Computed values

We ran DFT (PBEsol) on a Zn-for-Si substitution in NiSi in Pmmn, no. 59 (sublattice concentration 1/16) and found that its substitution energy is 0.4 eV.
We ran DFT (PBEsol) on C substituting for N in Ti2N in P-3m1 (1 in 9) and found that its substitution energy is 2.2 eV.
When a Si-for-Pb substitution in beta-PbO (sublattice concentration 1/16) is calculated with BEEF-vdW (remark: doubtful: it includes the strain energy of another functional's geometry), the substitution energy is -1.1 eV.
We ran SevenNet-0 (machine-learned potential) on Be substituting for C in SiC2N4 in Pn-3m (1 in 16) and found that its substitution energy is 1.9 eV.
When an Al-for-vanadium substitution in tetragonal LaVO4 (sublattice concentration 1/8) is calculated with DFT (r2SCAN) (remark: doubtful), the substitution energy is 5.1 eV.
When a P-for-Sb substitution (site 1 of 3) in Ca2TiPd3Sb4 in C222, no. 21 (sublattice concentration 1/12) is calculated with DFT (PBEsol), the substitution energy is 0.0 eV.
We ran hybrid DFT (HSE06) on a Fe-for-Rh substitution (site 1 of 4) in Rh8Pt3 in C2/m, no. 12 (sublattice concentration 1/24) (remark: doubtful: it includes the strain energy of another functional's geometry) and found that its substitution energy is -2.4 eV.
When a Ni-for-Mg substitution (11-fold site) in Mg9Si5 in P6_3/m, no. 176 (sublattice concentration 1/18) is calculated with LAK (remark: doubtful: it includes the strain energy of another functional's geometry), the substitution energy is 1.0 eV.
When an Ag-for-Hg substitution (10-fold site) in Ba3Hg10In in C2/m, no. 12 (sublattice concentration 1/20) is calculated with BEEF-vdW (remark: doubtful: it includes the strain energy of another functional's geometry), the substitution energy is 0.1 eV.
When a Cd-for-Mo substitution (4-fold site) in β′-MoO3 in P2_1/c, no. 14 (sublattice concentration 1/8) is calculated with hybrid DFT (HSE06) (remark: doubtful: it includes the strain energy of another functional's geometry), the substitution energy is 11.6 eV.
We ran DFT (r2SCAN) on Pr substituting for Ce in ceria (CeO2) in Fm-3m (1 in 16) and found that its substitution energy is 1.4 eV.
We ran PET-OMat-S (machine-learned potential) on a Se-for-S substitution (site 2 of 2) in ScIn3S6 in R3, no. 146 (sublattice concentration 1/18) and found that its substitution energy is 0.2 eV.
When a Si-for-Bi substitution (site 2 of 2) in Sr2Bi2O5 in Pnma, no. 62 (sublattice concentration 1/8) is calculated with hybrid DFT (HSE06) (remark: doubtful: it includes the strain energy of another functional's geometry), the substitution energy is -3.0 eV.
We ran hybrid DFT (HSE06) on a Pd-for-Ni substitution in Mg2NiO4 in Imma, no. 74 (sublattice concentration 1/8) (remark: doubtful: it includes the strain energy of another functional's geometry) and found that its substitution energy is 0.9 eV.
We ran r2SCAN+SOC on an As-for-P substitution in SrRh2P2 in I4/mmm, no. 139 (sublattice concentration 1/10) (remark: doubtful: it includes the strain energy of another functional's geometry) and found that its substitution energy is 0.4 eV.
When a Mo-for-Mg substitution in MgGeAs2 in I-42d, no. 122 (sublattice concentration 1/8) is calculated with PET-MAD-S 1.6 (machine-learned potential), the substitution energy is 3.3 eV.
We ran DFT (LDA) on a Si-for-Ga substitution in CaMg5Ga2 in Immm, no. 71 (sublattice concentration 1/6) (remark: doubtful: it includes the strain energy of another functional's geometry) and found that its substitution energy is 0.0 eV.
We ran PET-OMat-S+D3(BJ) (machine-learned potential) on a Pt-for-Ir substitution in K2NaIrH6 in Fm-3m, no. 225 (sublattice concentration 1/4) and found that its substitution energy is 0.5 eV.
When a Zn-for-In substitution (7-fold site) in Au5In3 in Cmcm, no. 63 (sublattice concentration 1/12) is calculated with hybrid DFT (HSE06), the substitution energy is 0.1 eV.
When a Zn-for-Ir substitution in L10 VIr (sublattice concentration 1/16) is calculated with r2SCAN+rVV10, the substitution energy is 0.7 eV.
When a Cl-for-Ag substitution in AgBC4N4 in P-43m, no. 215 (sublattice concentration 1/4) is calculated with DFT (PBEsol), the substitution energy is 1.9 eV.
We ran DFT (r2SCAN) on a Ga-for-Zn substitution in Ni3ZnC in Pm-3m, no. 221 (sublattice concentration 1/8) and found that its substitution energy is -0.3 eV.
We ran DFT (PBEsol) on a Fe-for-Cu substitution in CuBS2 in I-42d, no. 122 (sublattice concentration 1/8) and found that its substitution energy is 0.9 eV.
When a Sb-for-Zn substitution (site 5 of 5) in Mg3Zn5S5Te3 in P3m1, no. 156 (sublattice concentration 1/15) is calculated with DFT (r2SCAN), the substitution energy is 2.8 eV.